Y5Ge6 (Cmmm), (151) surface
functional: DFT (r2SCAN)
surface energy: 0.9 J/m2

orthorhombic Rh1 Si1 Ta1 (Pnma), (210) surface plane
functional: r²SCAN+rVV10
surface energy: 2.8 J/m2

tetragonal Cu2 Ge1 Te4 Zn1 (I-4), (112) surface plane
functional: r²SCAN+rVV10
surface energy: 0.5 J/m2

rhombohedral Mg1 S1 Se1 Zn1 (R3m), (01-18) surface plane
functional: DFT (r2SCAN)
surface energy: 0.5 J/m2

tetragonal Mn2 P2 Ra1 (I4/mmm), (001) surface plane, spin polarization neglected
functional: DFT (r2SCAN)
remark: may be polar
surface energy: 1.3 J/m2

tetragonal Be1 Cd1 Se2 (P-4m2), (112) surface plane
functional: r²SCAN+rVV10
surface energy: 0.5 J/m2

NbWSi (Pnma), (112) surface
functional: DFT (r2SCAN)
surface energy: 2.4 J/m2

TaS5 (P21/m), (010) surface
functional: r²SCAN+D4
remark: perhaps lowered by a distortion
surface energy: 0.3 J/m2

Tb6Ni2Ga (Immm), (110) surface, no spin
functional: DFT (r2SCAN)
surface energy: 1.1 J/m2

hexagonal Al6 Mn1 Si2 (P-62m), (11-21) surface plane
functional: DFT (r2SCAN)
surface energy: 1.1 J/m2

hexagonal B3 Pd7 (P63mc), (21-30) surface plane
functional: DFT (PBEsol)
surface energy: 1.9 J/m2

orthorhombic Pt3 Sb2 (Ibam), (010) surface plane
functional: DFT (r2SCAN)
surface energy: 0.7 J/m2

cubic zirconium dodecaboride (ZrB12) (Fm-3m), (100) surface plane
functional: DFT (r2SCAN)
surface energy: 2.6 J/m2

tetragonal Co1 Si4 (I4/mmm), (101) surface plane, spin polarization neglected
functional: DFT (r2SCAN)
surface energy: 1.2 J/m2

monoclinic C3 Sc2 Ta2 (C2/m), (001) surface plane
functional: DFT (r2SCAN)
surface energy: 2.3 J/m2

Nb6IrGa (Pm-3), (211) surface
functional: DFT (r2SCAN)
surface energy: 2.5 J/m2

orthorhombic La2 O4 Zn1 (Pnma), (110) surface plane
functional: DFT (r2SCAN)
surface energy: 0.8 J/m2

orthorhombic Ni1 Si2 Tm1 (Cmcm), (110) surface plane, spin polarization neglected
functional: DFT (r2SCAN)
surface energy: 1.6 J/m2

Zn2SnSiP4 (I-4), (101) surface
functional: r²SCAN+rVV10
remark: may be polar
surface energy: 1.2 J/m2

A15 V3Pd, (110) surface plane
functional: DFT (r2SCAN)
surface energy: 2.6 J/m2

hexagonal Pd1 Pr1 Sb1 (P63/mmc), (0001) surface plane
functional: DFT (r2SCAN)
surface energy: 1.2 J/m2

NiAs-type aluminium arsenide (P63/mmc), (11-22) surface plane
functional: r²SCAN+rVV10
surface energy: 0.9 J/m2

orthorhombic C2 F1 N1 O1 S1 (Pca21), (302) surface plane
functional: r²SCAN+rVV10
surface energy: 0.1 J/m2

MgCu4In (F-43m), (110) surface
functional: DFT (r2SCAN)
surface energy: 1.4 J/m2